[r2SCAN] GaN, arsenic–vacancy defect pair (AsN–VGa), charge -3, atom: As with 3 Ga at 2.32 to 2.33 Å and 3 N at 2.88 to 2.92 Å, part of the defect: QTAIM atomic charge of As in the ground state = -0.58 e
[r2SCAN on r2SCAN+rVV10 geometries] bare AlN(10-10), As atom (bonded to 3 H, and to Al of the surface) of intact adsorbed AsH3, coverage 1.08 per nm² (remark: at best metastable, as a reacted form is lower): Q_Bader of As (ground state) = 0.57 e, atoms-in-molecules (AIM) charge on As with the core vacancy present and its charge counted = 0.37 e, number of electrons gained by the adsorbate on core-hole formation from Bader analysis, which overestimates the charge transfer = 0.26
[r2SCAN] AsGa, beryllium–selenium defect pair (BeGa–SeAs), charge 0: ⟨q_Bader⟩ over 3 As atoms at 2.9 Å from the defect centre = -0.93 e, ⟨q_Bader⟩ over 3 Ga atoms at 3.2 Å from the defect centre = 0.72 e, ⟨q_Bader⟩ over 5 Ga atoms at 4.1 Å from the defect centre = 0.66 e, ⟨q_Bader⟩ over 3 Ga atoms at 4.9 Å from the defect centre = 0.67 e, ⟨q_Bader⟩ over 2 As atoms at 5.1 Å from the defect centre = -0.67 e
[PBEsol] Fe [Im-3m], cleavage through a sheet of As on Fe sites in the (100) plane, 3.22 As per nm² or 1 per 4 primitive cells of the plane, neutral cell, cut between atomic planes 1.39 Å apart, with As in the crystal before cleaving: net Bader charge of arsenic = -0.41 e, nearest As–Fe separation = 2.446 angstrom, μ(As) = 0.08 μ_B, out-of-plane expansion at the sheet = 0.07 angstrom
[r2SCAN] CuAu-I ordered As2GaIn, silicon–vacancy defect pair (SiGa–VAs), In and Ga in alternate (001) planes (the real alloy is mostly random), charge 0, atom: As with 1 Si at 2.47 Å, 1 Ga at 2.49 Å and 2 In at 2.63 to 2.64 Å, 2.5 Å from the defect (remark: the vacancy's electrons may be shared out unevenly): QTAIM atomic charge of As in the ground state = -0.75 e, change in As Bader charge relative to the perfect crystal = -0.06 e